Task: estimate the r2SCAN result for a Si–vacancy defect pair (Si_Hf–Vac_Hf) in monoclinic hafnium oxide (P2_1/c) (charge -3, C1 symmetry, local vibrational mode: the 2nd highest of 3, mainly a stretch of O-Si) (remark: its lab check passed, but had no case like this).
Answer: ²⁸Si→³⁰Si isotope shift of the harmonic frequency for the defect's Si atom -6.9 1/cm and harmonic isotopic shift on replacing ¹⁶O with ¹⁸O at a site 1.59 Å from the defect's Si -34.4 1/cm

Task: estimate the r2SCAN result for a N–Ti defect pair (N_S–Ti_Mo) in 2H-molybdenum disulfide (2H polytype, at the measured lattice, charge -1, Cs symmetry, local vibrational mode: the highest of 5).
Answer: Δω_harm (¹⁴N → ¹⁵N at the defect N) -18.6 1/cm